Calculated properties

Compound, Space group, System, Theory, Remark, Result, expt.
Ni(BF4)F, "C2/c, #15", -, r2SCAN+U and HSE06, -, low-frequency dielectric constant 3.9, -
CaZn(SO4)2, "C2/m, #12", electron transport, HSE06 + spin-orbit coupling, -, S at carrier concentration 1e+18 cm⁻³ and T = 900 K -556 μV/K; S at carrier concentration 1e+19 cm⁻³ and T = 900 K -359 μV/K; S at carrier concentration 1e+20 cm⁻³ and T = 900 K -174 μV/K, -
Ta2Te, P4/nmm, -, r²SCAN, -, ωp 2.2 eV; RMS Fermi speed 0.21 ×10⁶ m/s; logarithmic moment ωln of the Eliashberg function 11 meV; root-mean-square phonon energy ħω_2 weighted by electron–phonon coupling 13 meV; λ⟨ω²⟩ 210 meV²; phonon energy ħω where cumulative λ(ω) reaches λ/2 10 meV, -
dinickel silicide (Ni2Si), "P-62m, #189", -, r²SCAN, -, ωp 4.1 eV; RMS Fermi speed 0.47 ×10⁶ m/s; sum of the spin-up and spin-down DOS at the Fermi energy 0.30 per eV per atom; electron-phonon coupling strength 0.21; transport e-ph coupling strength (λtr) 0.22; phonon energy at which the cumulative transport electron-phonon coupling reaches half its total 20 meV, Ni2Si (Pnma): plasma energy = 2.4 eV (optical)
Cu2MgF6, Pnnm, -, r²SCAN, -, rms displacement of F along the a axis at 298 K 0.117 Å; rms vibrational amplitude of F in the b direction at 298 K 0.107 Å; u_rms of F along c at 298 K 0.101 Å, -
BaAg2TiF8, "P2/m, #10", electron transport, HSE06 + spin-orbit coupling, "The electrons are so heavy that they may hop rather than move in bands, which the calculation assumes", S at carrier concentration 1e+18 cm⁻³ and T = 300 K -709 μV/K; S at carrier concentration 1e+19 cm⁻³ and T = 300 K -511 μV/K; S at carrier concentration 1e+20 cm⁻³ and T = 300 K -315 μV/K; S at carrier concentration 1e+21 cm⁻³ and T = 300 K -136 μV/K, -
AlCrF6, "R-3, #148", -, r2SCAN+U, -, specific heat capacity at constant volume cV (T = 298 K) 0.790 J g⁻¹ K⁻¹, -
CaHPO4·2H2O, Cc, holes, HSE06 + spin-orbit coupling, "The holes are so heavy that they may hop rather than move in bands, which the calculation assumes", S at carrier concentration 1e+18 cm⁻³ and T = 900 K 840 μV/K; S at carrier concentration 1e+19 cm⁻³ and T = 900 K 642 μV/K; S at carrier concentration 1e+20 cm⁻³ and T = 900 K 443 μV/K; S at carrier concentration 1e+21 cm⁻³ and T = 900 K 241 μV/K, -
Ge2SeS3, "Cm, #8", -, r2SCAN and r2SCAN+rVV10, -, maximum Pockels coefficient r_max 0.54 pm/V; largest EO figure of merit n³r 4.24 pm/V; largest n³r divided by the dielectric constant along the field 0.93 pm/V, -
InAlTe3, "Cc, #9", -, r2SCAN+rVV10 and r2SCAN, -, elastic tensor component C11 52.2 GPa; elastic tensor component C12 16.6 GPa; elastic tensor component C13 9.9 GPa; elastic tensor component C22 44.0 GPa; elastic tensor component C23 13.3 GPa; elastic tensor component C33 63.0 GPa, -
Ba3WO6, P-1, -, r²SCAN, -, specific heat capacity at constant volume cV (T = 298 K) 0.301 J g⁻¹ K⁻¹, -
Al3BC3, "P6_3cm, #185", -, r²SCAN, -, mean onsite force constant of the aluminum atoms 255 N/m; mean onsite force constant of the boron atoms 452 N/m; mean onsite force constant of the carbon atoms 374 N/m, -
stannite copper cadmium tin selenide, "I-42m, #121", absolute temperature 300 K, r²SCAN, -, phonon frequency at which cumulative κ_lat reaches 50% of the total 25 cm^-1; phonon frequency at which cumulative κ_lat reaches 90% of the total 66 cm^-1, -
MgZrF6, Fm-3m, -, r²SCAN, has imaginary modes; without LO-TO splitting, top zone-centre optical mode 656 cm^-1, -
Ba2MnO3F, "P4/nmm, #129", -, r2SCAN+U, -, mean onsite force constant of the barium atoms 113 N/m; mean onsite force constant of the manganese atoms 250 N/m; mean onsite force constant of the oxygen atoms 107 N/m; mean onsite force constant of the fluorine atoms 36 N/m, -
AlAsS3, C2/m, -, r2SCAN + spin-orbit coupling, "The undoped crystal's own electrons and holes change the coefficient by 10 μV/K or more up to 10¹⁸ per cm³ at 900 K, and the second set's often at heavier doping and lower temperature too. Those values hang on the gap, and on giving electrons and holes the same relaxation time. r2SCAN usually makes a gap too narrow. HSE06 gives these bands a gap of 1.98 eV", Seebeck coefficient at zero doping and T = 900 K -505 μV/K, -